When the surface reaction CH2CCH(ads) + O(ads) → CHCCH(ads) + OH(ads) on Rh(100) is calculated with harmonic transition-state theory on RPBE//rev-vdW-DF2, the base-10 logarithm of the per-site forward rate constant in s⁻¹ at 200 °C and unit coverages is 2.7, the base-10 logarithm of the per-site forward rate constant in s⁻¹ at 300 °C and unit coverages is 4.4, the base-10 logarithm of the per-site forward rate constant in s⁻¹ at 400 °C and unit coverages is 5.7 and the 300 °C reverse rate constant per site at unit coverages, log10(k/s⁻¹) is 5.5.
We ran harmonic transition-state theory on optB88-vdW//rev-vdW-DF2 on Ru(C2H5)Cl3(ads) → Ru(C2H4)Cl3(ads) + H(ads) on RuAl(110) with mixed Al/Ru termination (remark: the same calculation in rev-vdW-DF2 missed its lab check on barriers) and found that its log10(k_f/s⁻¹) at 200 °C is 6.1, its log10(k_f/s⁻¹) at 300 °C is 7.3, its log10(k_f/s⁻¹) at 400 °C is 8.1 and its 300 °C reverse rate constant per site at unit coverages, log10(k/s⁻¹) is 5.3.
When NO* + * → N* + O* on Ir(100), with * a surface site is calculated with harmonic transition-state theory on RPBE//rev-vdW-DF2, the log10(k_f/s⁻¹) at 200 °C is 7.0, the log10(k_f/s⁻¹) at 300 °C is 7.9, the log10(k_f/s⁻¹) at 400 °C is 8.6 and the 300 °C reverse rate constant per site at unit coverages, log10(k/s⁻¹) is 4.1.
When the reaction Mo(CH2CHCH2)Cp(CO)2* + H* → MoCp(CO)2* + CH3CHCH2* on Mo(111) is calculated with harmonic transition-state theory on optB88-vdW//rev-vdW-DF2 (remark: the same calculation in rev-vdW-DF2 missed its lab check on barriers; the saddle is only one stage's, and another may be higher; the barrier may be far too high, as the path may not begin at the reactant's lowest pose; DFT didn't follow the whole path), the base-10 logarithm of the per-site forward rate constant in s⁻¹ at 200 °C and unit coverages is -0.8, the base-10 logarithm of the per-site forward rate constant in s⁻¹ at 300 °C and unit coverages is 1.7, the base-10 logarithm of the per-site forward rate constant in s⁻¹ at 400 °C and unit coverages is 3.5 and the 300 °C reverse rate constant per site at unit coverages, log10(k/s⁻¹) is -0.7.